Calculated properties

Within r2SCAN, a vacancy–hydrogen defect pair (V$_{\mathrm{N}}$–H$_{\mathrm{i}}$) in AlN (charge +2) (remark: such values missed their lab check; the H fills the vacancy) is found to have an initial-state N 1s BE shift vs. the perfect crystal (avg. of 3 atoms, 3.0 Å from defect center) of 1.12 eV, an initial-state N 1s BE shift vs. the perfect crystal (avg. of 6 atoms, 3.1 Å from defect center) of 1.12 eV, an initial-state N 1s core-level binding energy shift relative to the pristine crystal for an atom 3.2 Å from the defect center of 1.11 eV and an initial-state N 1s core-level binding energy shift relative to the pristine crystal for an atom 4.9 Å from the defect center of 1.45 eV.
Within r2SCAN, a carbon–vacancy defect pair (C$_{\mathrm{Si}}$–V$_{\mathrm{N}}$) in β-Si$_3$N$_4$ (charge -1, on the N site with 3 Si at 1.73 to 1.74 Å) (remark: such values missed their lab check) is found to have an initial-state N 1s core-level binding energy shift relative to the pristine crystal for an atom 3.7 Å from the defect center of -0.69 eV, an initial-state N 1s core-level binding energy shift relative to the pristine crystal for an atom 3.8 Å from the defect center of -0.86 eV and an initial-state N 1s core-level binding energy shift relative to the pristine crystal for an atom 4.2 Å from the defect center of -0.58 eV.
A fluorine–phosphorus defect pair (F$_{\mathrm{N}}$–P$_{\mathrm{N}}$) in GaN (charge 0) was studied in r2SCAN (remark: such values missed their lab check), where its initial-state N 1s BE shift vs. the perfect crystal (avg. of 2 atoms, 4.4 Å from defect center) equals -0.26 eV and its initial-state N 1s core-level binding energy shift relative to the pristine crystal for an atom 4.5 Å from the defect center equals 0.11 eV.